Simulation summary

BaAg2S2 (P-3m1, no. 164)
functional: GW (G0W0 from r2SCAN)
calculated direct gap E_g^dir: 2.20 eV
calculated E_g^SOC: 2.19 eV
calculated smallest same-k valence-to-conduction gap with SOC: 2.19 eV